Simulation summary

When the reaction SiMe3(NHSiMe3) → hmds* + H* (by N-H scission, opening one of the surface's Si-O bonds; SiMe3(NHSiMe3) = hexamethyldisilazane) on amorphous SiO2 with a methylated surface, used as a model of SiOCH, having 2.8 Si-CH3 and 1.4 OH per square nanometer (1.45 nm² supercell, gas pressure 10 Pa) is calculated with transition-state theory on rev-vdW-DF2//r2SCAN+rVV10 (remark: this method missed its lab check on sticking probabilities; a higher saddle may lie on the way; one patch of a glass that a learned potential made; the product can fall back, so it assumes a further step that takes 1 s; the saddle may be that of another motion; the slab may have a lower form; with estimated vibrations), the log10 of the net rate per site in s⁻¹, ignoring competing reactions (150 °C) is -29.6, the log10 of the net rate per site in s⁻¹, ignoring competing reactions (250 °C) is -27.1, the log10 of the net rate per site in s⁻¹, ignoring competing reactions (350 °C) is -25.3 and the log10 of the net rate per site in s⁻¹, ignoring competing reactions (450 °C) is -24.1.